Crystal & System & Functional & Remark & Result \\
\hline
CHCHCHC* → CHCHC* + CH* on the Ni/Si-terminated NiSi(010) surface (b < a < c) & - & rev-vdW-DF2 & this method missed its lab check; the surface itself rearranges & energy barrier for the surface reaction from the adsorbed initial state 1.78 eV \\
elementary step HCpEt* → CpEt* + H* on the (0001) surface of ruthenium & EtCpH: 1-ethylcyclopentadiene & RPBE//rev-vdW-DF2 & - & energy barrier for the surface reaction from the adsorbed initial state 0.17 eV; E$_{a}$,app (from the gas-phase reactant) -0.36 eV \\
CCN* → CN* + C* on Al/Co-terminated CoAl(110) & - & optB88-vdW//rev-vdW-DF2 & the same calculation in rev-vdW-DF2 missed its lab check & energy barrier for the surface reaction from the adsorbed initial state 1.19 eV \\
the reaction MoO2(CH3C(O)CHC(CH2)O)(acac)* → MoO2(acac)* + CH3C(O)CHC(CH2)O* on Mo(111) & acac: acetylacetonate & RPBE//rev-vdW-DF2 & - & energy barrier for the surface reaction from the adsorbed initial state 0.47 eV \\
the reaction CH3O* → CH3* + O* on Ir(111) & - & rev-vdW-DF2 & this method missed its lab check & energy barrier for the surface reaction from the adsorbed initial state 1.37 eV \\
AlFI$_{2}$(ads) → AlFI(ads) + I(ads) on NiAl(110) with mixed Al/Ni termination & - & rev-vdW-DF2 & this method missed its lab check; a bond is so stretched that an adsorbate may be little more than its pieces & energy barrier for the surface reaction from the adsorbed initial state 0.14 eV \\
surface decomposition of Rh(CH$_{2}$CHCH)* to Rh* + CH$_{2}$CHCH* over Rh(211) & - & rev-vdW-DF2 & this method missed its lab check; the saddle has no imaginary mode on a rigid slab & energy barrier for the surface reaction from the adsorbed initial state 0.40 eV \\
elementary step CCHNC* + * → CHC* + CN* on Ni(111) & - & rev-vdW-DF2 & this method missed its lab check & energy barrier for the surface reaction from the adsorbed initial state 1.13 eV \\
surface reaction SiCl$_{3}$CH$_{2}$CHCH$_{2}$* → SiCl$_{2}$CH$_{2}$CHCH$_{2}$* + Cl* on the Si-terminated IrSi(011) surface (axes b < a < c) & - & RPBE//rev-vdW-DF2 & - & energy barrier for the surface reaction from the adsorbed initial state 1.28 eV; E$_{a}$,app (from the gas-phase reactant) 1.19 eV \\
reaction Ti(CH3)2Cp2* → Ti(CH3)Cp2* + CH3* on Si-terminated C54-TiSi2(111) & - & RPBE//rev-vdW-DF2 & the barrier may be too low, as DFT didn't follow the whole path; the reactant is unbound in this method, so this means little & energy barrier for the surface reaction from the adsorbed initial state 0.13 eV \\
*Co(CO)$_{3}$(NO) → *Co(CO)$_{2}$(NO) + *CO on the Si-terminated (111) facet of CoSi$_{2}$ & - & RPBE//rev-vdW-DF2 & the saddle is mainly another motion than the bond's breaking; a reactant or product has no intact minimum; the reactant is unbound in this method, so this means little & energy barrier for the surface reaction from the adsorbed initial state 0.92 eV \\
the reaction SiH3* → SiH2* + H* on Cu(111) & - & rev-vdW-DF2 & this method missed its lab check & energy barrier for the surface reaction from the adsorbed initial state 0.38 eV \\